First-principles data

| Crystal | Space group | Theory | Lowest ω$_{opt}$(Γ) (< 0 if imaginary) [cm^-1] |
|---|---|---|---|
| Al$_{3}$PAs$_{2}$ | P3m1 | LDA | 66.13 |